Simulation summary

| formula | method | remark | energy change on dissociation at 0 K [eV] |
|---|---|---|---|
| the gas-phase dissociation TaCl4(NiPr2)⁻ → TaCl4 + NiPr2⁻ | ωB97M-V//ωB97X-D3(BJ) | not checked against measurements | 4.53 |